Simulation summary

Q: What does GGA-PBEsol give for Br at the Se position (site 2 of 2) in Ca5MnSe6 [C2/m, monoclinic] (1 in 18)?
A: The calculated widest band gap in the vicinity of the Fermi level is 1.037 eV and the calculated energy gap between occupied and unoccupied states is 0.000 eV.

Task: estimate the HISS result for a nanosheet of CrMnSe4 [P2/m, monoclinic] (2 layers).
Answer: magnetic moment per atom 0.86 Bohr magnetons per atom

Q: What does GGA-PBEsol give for Fe4Pt3Cu2 [C2/m]?
A: The atomic volume is 12.8 Å³ per atom.

Task: estimate the GGA-PBEsol result for the (11-20) surface of copper(I) hydride (CuH) [P63mc, hexagonal] (8.5 Å film).
Answer: surface formation energy 0.55 J/m²

Q: What does GGA-PBEsol give for the (1 0 0) surface of Pt8Ge [I4/mmm, tetragonal] (12.4 Å film)?
A: The surface formation energy is 1.88 J/m².

Task: estimate the GGA-PBEsol result for FePd3Au [C2/c].
Answer: N(E) within ~0.2 eV of E_F 0.722 states/eV per atom, spin polarisation in the vicinity of the Fermi level -57.72 %, Hill shear modulus 61.33 GPa, E_VRH 166.4 GPa, highest spin magnetic moment among all atomic sites 3.268 μB and Poisson's ratio (Voigt–Reuss–Hill average) 0.357

Task: estimate the r²SCAN result for Al substituting for Ni (site 3 of 5) in Ni7Cu5 [Pmm2] (1 in 21).
Answer: lattice parameter a 2.485 Å, lattice parameter b 7.491 Å, lattice parameter c 7.044 Å, average distance from the dopant site to its 12 nearest neighbors 2.511 Å and change in average atomic volume 0.605 %

Q: What does GGA-PBEsol give for Si at the Ge position in Sr2NiGe [R3m, rhombohedral] (1 in 7)?
A: The N(E) within ~0.4 eV of E_F is 0.854 states/eV per atom.

Q: What does BEEF-vdW give for Mg2Au9Zn [P4/mmm, tetragonal] (remark: doubtful)?
A: The N(E) within ~0.4 eV of E_F is 0.276 states/eV per atom.

Task: estimate the HSE06+D3 result for a nanosheet of In5GaTeSe5 [Cm, monoclinic] (1 layer) (remark: doubtful).
Answer: electron affinity 4.03 eV

Q: What does GGA-PBEsol give for CuI2Br [P21/m, monoclinic]?
A: The calculated VBM–CBM gap is 0.54 eV.

Task: estimate the r²SCAN result for SrAu3Sn3 [Pmmn, orthorhombic].
Answer: N(E) within ~0.4 eV of E_F 0.324 states/eV per atom

Task: estimate the r²SCAN+D3(BJ) result for the (1 0 0) surface of Ti3Sn [I4/mmm, tetragonal] (4.0 Å film).
Answer: surface formation energy 2.00 J/m²

Task: estimate the r²SCAN+D3(BJ)+SOC result for Cl at the Se position (site 1 of 3) in ordered Cd0.2Hg0.8Se0.6Te0.4 [C2, monoclinic] (1 in 9) (remark: doubtful: it includes the strain energy of another functional's geometry).
Answer: energy of substitution 0.01 eV

Task: estimate the RPA@r²SCAN result for ordered NaTa0.5Nb0.5O3 [R3, rhombohedral].
Answer: ΔE_mix vs. R3c NaTaO3 and R3c NaNbO3 2.869 meV atom⁻¹

Task: estimate the GGA-PBEsol result for ordered Li2BaAs1.5P0.5 [Amm2, orthorhombic].
Answer: bulk modulus 43 GPa